1. bixbyite In2O3: r²SCANh calculated least direct gap 2.49 eV, calculated band gap with spin-orbit coupling 2.49 eV, density 7.11 g/cm³, energy above competing phases -537 meV/atom [experiment: band gap = 2.7 eV, optical gap = 3.75 eV (undoped), density = 7.17 g/cm³ (cubic bixbyite, 298 K)]
2. Ge3Te4 (space group #166): r²SCAN+D4 bulk modulus 35 GPa